Computed values

formula	system	method	remark	⁶⁷Zn quadrupole coupling constant (C_Q) [MHz]
amorphous In-Zn oxide (In:Zn = 1:5)	Zn atom (bonded to 4 O at 1.88 to 2.12 Å), defect-free, quenched sample 1	LAK on r2SCAN geometries	such values missed their lab check; a learned potential made the glass	30.9